Simulation summary

| crystal | space group | system | method | remark | hole mass (harmonic mean over directions) [m_e] |
|---|---|---|---|---|---|
| InGa4AlN6 | Cm | - | DFT-PBEsol | - | 0.420 |
| K2TaNbO6 | P4/mmm | 2 GPa | DFT-PBEsol | doubtful | 1.448 |